First-principles data

Crystal	Symmetry	System	Functional	Remark	Result
tetragonal La<sub>2</sub>Rh<sub>2</sub>Cd	P4/mbm	r2SCAN lattice parameters and atomic positions	HSE06	-	resistivity–mean free path product for transport along a, constant-λ approximation 27.0 ×10⁻¹⁶ Ω m²; resistivity–mean free path product for transport along c, constant-λ approximation 16.3 ×10⁻¹⁶ Ω m²; ρλ product (constant mean free path, from the direction-averaged conductivity) 22.2 ×10⁻¹⁶ Ω m²
Ru2Si	Pnma	-	HSE06	not checked against measurements	resistivity–mean free path product for transport along a, constant-λ approximation 18.9 ×10⁻¹⁶ Ω m²; product of bulk resistivity and electron mean free path for current along b, with constant mean free path 8.70 ×10⁻¹⁶ Ω m²; resistivity–mean free path product for transport along c, constant-λ approximation 14.9 ×10⁻¹⁶ Ω m²; ρλ averaged over directions at constant λ 12.8 ×10⁻¹⁶ Ω m²
C14 Laves phase Na2Ba	P63/mmc	r2SCAN structure	LAK	a lower, magnetic state may exist	resistivity–mean free path product for transport along a, constant-λ approximation 32.1 ×10⁻¹⁶ Ω m²; resistivity–mean free path product for transport along c, constant-λ approximation 58.3 ×10⁻¹⁶ Ω m²; ρλ product (constant mean free path, from the direction-averaged conductivity) 37.8 ×10⁻¹⁶ Ω m²
hexagonal TlBi<sub>2</sub>	P6/mmm	r2SCAN lattice parameters and atomic positions	PBEsol	without dispersion, so weakly bound layers or chains may lie too far apart; the lattice has imaginary phonons at 295 K in one or more functionals	resistivity–mean free path product for transport along a, constant-λ approximation 11.7 ×10⁻¹⁶ Ω m²; resistivity–mean free path product for transport along c, constant-λ approximation 8.69 ×10⁻¹⁶ Ω m²; ρλ product (constant mean free path, from the direction-averaged conductivity) 10.5 ×10⁻¹⁶ Ω m²